First-principles data

Task: estimate the SevenNet-0+D3(BJ) (machine-learned potential) result for C₂GaInLu₂O₂ (P3m1, No. 156).
Answer: lowest optical phonon at the zone centre (negative if imaginary) 42.42 cm⁻¹

Task: estimate the evGW@r²SCAN result for AsGa₃In₂P₄ (Cm, No. 8) (at 4 GPa).
Answer: calculated smallest direct gap 2.236 eV

Q: What does MN12-SX give for AsAuKLi (R3m, No. 160)?
A: The calculated band gap is 0.0 eV.

Q: What does DFT (r2SCAN) give for Cl₄FFeK₂ (P4/mmm, No. 123) (remark: not the ground state)?
A: The largest spin moment on one atom is 4.106 μB.

Q: What does DFT (r2SCAN) give for Cu₂ScTe₄Y (P2/m, No. 10)?
A: The lattice constant a is 6.877 Å, the lattice constant b is 4.278 Å, the lattice constant c is 7.450 Å, the density is 5.851 g/cm³, the mean distance to the nearest neighbour is 2.694 Å and the β of the conventional cell is 92.60 °.

Q: What does hybrid DFT (HSE06) give for Al₃Co₄Ti₂ (P3̄m1, No. 164)?
A: The calculated band gap is 0.0 eV.

Task: estimate the MACE-MPA-0+D3(BJ) (machine-learned potential) result for C6H13ClN2 (Cmc21).
Answer: lowest optical phonon at the zone centre (negative if imaginary) -133.6 cm⁻¹

Task: estimate the hybrid DFT (HSE06) result for Ge₂NpRh₂ (I4/mmm, No. 139) ((110) in-plane biaxial strain of +0.5%).
Answer: magnetic moment 0.9 μB/atom

Task: estimate the DFT (r2SCAN) result for CoGaRuTa (P4̄3m, No. 215) (remark: doubtful: it includes the strain energy of another functional's geometry).
Answer: formation energy -0.5 eV/atom

Q: What does DFT (LDA) give for BiInNa (P1, No. 1)?
A: The density of states within about 0.2 eV of the Fermi level is 0.117 states/eV per atom.

Q: What does hybrid DFT (HSE06) give for As₇In₈Sb (I4̄2m, No. 121)?
A: The calculated smallest direct gap is 0.281 eV.

Q: What does DFT (r2SCAN) give for magnesium metagermanate (MgGeO₃) (R32, No. 155)?
A: The bulk modulus is 197 GPa.
In the lab, MgGeO3 (ilmenite structure, R-3) shows a bulk modulus of 187 GPa (isothermal, pressure derivative assumed 4, static compression).

Q: What does PET-OMat-S (machine-learned potential) give for Al₂CoFeIr₂Zr₂ (P4̄m2, No. 115) (uniaxial [001] strain of +1.5%)?
A: The volume is 15 Å³/atom.

Q: What does CHGNet 0.3.0 (machine-learned potential) give for wurtzite zinc telluride ((112̄0) in-plane biaxial strain of -1.5%)?
A: The energy relative to the unstrained cell is 1.608 meV/atom and the mean in-plane stress, positive in tension is -0.520 GPa.

Q: What does PET-OMAD-S (machine-learned potential) give for Ge5Si10C (P3m1) (-1% biaxial strain in the (0001) plane)?
A: The volume is 19 Å³/atom.

Task: estimate the DFT (PBEsol) result for Cl₆KNaSr₂ (R3, No. 146).
Answer: shear modulus (Hill average) 7.74 GPa, Young's modulus (Hill average) 20.83 GPa, elastic constant C11 33.92 GPa, elastic constant C12 19.89 GPa and elastic constant C13 17.46 GPa

Task: estimate the DFT (LDA) result for CsK₂O₂Rh (I4/mmm, No. 139).
Answer: magnetic moment 0.3 μB/atom

Task: estimate the DFT (PBEsol) result for Ca₄Cu₃Ni (Pmm2, No. 25).
Answer: volume 22 Å³/atom

Task: estimate the DFT (PBEsol) result for SnMo3S2Se6 (P3m1) (remark: doubtful: it includes the strain energy of another functional's geometry).
Answer: formation energy -0.5 eV/atom

Q: What does DFT (r2SCAN) give for MnGe (P213) (+2% biaxial strain in the (111) plane, other dimensions held) (remark: doubtful)?
A: The energy relative to the unstrained cell is 6.631 meV/atom and the mean in-plane stress, positive in tension is 3.144 GPa.

Task: estimate the SevenNet-0 (machine-learned potential) result for NiV (I4₁/amd, No. 141).
Answer: formation energy -0.2 eV/atom

Q: What does DFT (r2SCAN) give for Ge₃Ni₄Si (Pm, No. 6) (ε_biax = +3% in the (010) plane, all other strains zero)?
A: The calculated band gap is 0.0 eV.

Task: estimate the MS-B86bl result for Ba₄Ga₃Pb (Pmm2, No. 25) (in the Ba₄Ga₃Ge lattice).
Answer: density of states within about 0.2 eV of the Fermi level 1.011 states/eV per atom

Task: estimate the DFT (r2SCAN) result for Ag₂Au₄Y (I4/mmm, No. 139) ((001) in-plane biaxial strain of +1%).
Answer: lattice constant a 7.184 Å, lattice constant c 5.309 Å, density 13.24 g/cm³, mean distance to the nearest neighbour 2.813 Å, shortest distance from Au to its first shell of neighbours 2.825 Å and longest distance from Au to its first shell of neighbours 3.322 Å

Task: estimate the hybrid DFT (HSE06) result for bismuth orthoniobate (BiNbO₄) (I4₁/a, No. 88) (in the BiVO₄ lattice).
Answer: electron effective mass 0.93 m_e

Task: estimate the hybrid DFT (HSE06) result for Na2H4AlO4Cl (P4/nmm).
Answer: calculated smallest direct gap 6.443 eV

Q: What does PET-OMat-S (machine-learned potential) give for discandium carbide (Sc₂C) (P3̄m1, No. 164)?
A: The volume is 18 Å³/atom.

Task: estimate the PET-OMat-S (machine-learned potential) result for AlNiPdZr (P6̄m2, No. 187).
Answer: volume 16 Å³/atom

Task: estimate the PET-MAD-S 1.6 (machine-learned potential) result for La2YSnSb (Pmc21).
Answer: bulk modulus 51 GPa

Task: estimate the hybrid DFT (HSE06) result for CdCuNaS₂ (P3m1, No. 156) (remark: doubtful).
Answer: hole mass (harmonic mean over directions) 0.416 m_e

Q: What does PBEsol0 give for C5H5Br5 (P21/c)?
A: The calculated band gap is 5.6 eV.

Q: What does DFT (r2SCAN) give for Ir₂RhSe₈ (P1̄, No. 2)?
A: The volume is 20 Å³/atom.